First-principles data

Q: What does r2SCAN meta-GGA give for Zn at the In position (site 2 of 5) in AlAs₄In₅Sb₂ [P3m1] (1-in-15 replacement)?
A: The calculated energy gap between occupied and unoccupied states is 0.000 eV.

Task: estimate the BLYP result for Ti at the Ge position in stannite-type CZGSe (1-in-4 replacement).
Answer: calculated energy gap between occupied and unoccupied states 0.171 eV